Simulation summary

interstitial O defect in the near-interface region of an amorphous HfO₂/monolayer MoS₂ stack, 0.4 Å into the monolayer MoS2 from interface 1, bonded to 3 Hf at charge +1, bonded to 3 Hf at charge -2; HISS (remark: one site in one model; shallow levels aren't counted; includes a wider rearrangement of the stack; the defect moves or rebonds away from this site; its depth differs with its charge); equilibrium charge state at E_F = E_VBM of monolayer MoS₂: 0.00 e; net charge of the most stable defect state when the Fermi level is aligned with the CBM of the MoS₂ monolayer: -2 e